{"compound": "HgCu2Cs4O4", "space_group": "C2/m, #12", "method": "r²SCAN+U", "B0 [GPa]": 24}
{"compound": "In2CuAgTe4", "space_group": "I-42m, #121", "method": "r²SCAN+rVV10", "B0 [GPa]": 49}
{"compound": "Pt2Ir", "space_group": "P63/mmc, #194", "method": "DFT (r2SCAN)", "B0 [GPa]": 305}
{"compound": "Bi2Y2CaTe3", "space_group": "P4/nmm, #129", "method": "r²SCAN+rVV10", "B0 [GPa]": 56}
{"compound": "Ga3Cd7Sb3S7", "space_group": "Pmm2, #25", "method": "DFT (r2SCAN)", "B0 [GPa]": 57}
{"compound": "Co3Bi3O11", "space_group": "Pn-3, #201", "method": "DFT (r2SCAN)", "B0 [GPa]": 178}
{"compound": "BiSnPtIr2Hf2ScTe", "space_group": "Cm, #8", "method": "DFT (r2SCAN)", "B0 [GPa]": 141}
{"compound": "MgPo", "space_group": "F-43m", "method": "r²SCAN+rVV10", "B0 [GPa]": 33}
{"compound": "chalcopyrite AlAgSe2", "method": "r²SCAN+rVV10", "B0 [GPa]": 62}
{"compound": "BeMoSi", "space_group": "Fdd2, #43", "method": "DFT (PBEsol)", "B0 [GPa]": 198}
{"compound": "ordered MgCuSn0.5Ge0.5", "space_group": "P-4m2, #115", "method": "r²SCAN+rVV10", "B0 [GPa]": 80}
{"compound": "delafossite CuScO2", "space_group": "R-3m", "method": "r²SCAN+rVV10", "B0 [GPa]": 153}
{"compound": "GaNiMg2", "space_group": "P63/mmc, #194", "method": "DFT (r2SCAN)", "B0 [GPa]": 76}
{"compound": "Al2CdS4", "space_group": "Imma, #74", "expt.": "Al2CdS4 (defect chalcopyrite, I-4): bulk modulus = 44.6 GPa (second-order Birch-Murnaghan fit, high-pressure X-ray diffraction)", "method": "DFT (r2SCAN)", "B0 [GPa]": 37}
{"compound": "Ga2Ir6B", "space_group": "Fm-3m, #225", "method": "r²SCAN+rVV10", "B0 [GPa]": 295}
{"compound": "Hf4N5", "space_group": "I4/m, #87", "method": "DFT (r2SCAN)", "B0 [GPa]": 228}
{"compound": "CaNbPd6", "space_group": "Fm-3m", "method": "DFT (PBEsol)", "B0 [GPa]": 176}
{"compound": "ordered Hf0.75Ti0.25", "space_group": "P-6m2, #187", "method": "DFT (r2SCAN)", "B0 [GPa]": 105}
{"compound": "ordered GaTe0.5Se0.5", "space_group": "P63mc, #186", "method": "r²SCAN+rVV10", "B0 [GPa]": 29}
{"compound": "CuPt3Ni2Co3", "space_group": "C2, #5", "method": "DFT (r2SCAN)", "B0 [GPa]": 215}
{"compound": "MnMgSe2", "space_group": "P-4m2, #115", "method": "DFT (r2SCAN)", "B0 [GPa]": 51}
{"compound": "ZnPtSc2", "space_group": "Fm-3m, #225", "method": "DFT (r2SCAN)", "B0 [GPa]": 117}
{"compound": "VPtO4", "space_group": "I41md, #109", "method": "r²SCAN+U", "B0 [GPa]": 262}
{"compound": "Pd4Ba5S", "space_group": "P42/mmc, #131", "method": "DFT (PBEsol)", "B0 [GPa]": 36}
{"compound": "PtSiS", "space_group": "R3, #146", "method": "r²SCAN+rVV10", "B0 [GPa]": 164}
{"compound": "Ga2Se5", "space_group": "Pnn2, #34", "method": "r²SCAN+rVV10", "B0 [GPa]": 29}
{"compound": "Cd2MgSb2", "space_group": "P-3m1, #164", "method": "DFT (r2SCAN)", "B0 [GPa]": 47}
{"compound": "Mo4BiLu7O24", "space_group": "P2, #3", "method": "r²SCAN+U", "B0 [GPa]": 169}
{"compound": "Sn3Ti8Sr5O24", "space_group": "Pmm2, #25", "method": "DFT (r2SCAN)", "B0 [GPa]": 69}
{"compound": "Ga2InFe", "space_group": "P21/c, #14", "method": "r²SCAN+rVV10", "B0 [GPa]": 109}
{"compound": "CdSiTe3", "space_group": "P-31m, #162", "method": "r²SCAN+D4", "B0 [GPa]": 23}
{"compound": "InSbSe3", "space_group": "Pnma", "method": "r²SCAN+rVV10", "B0 [GPa]": 30}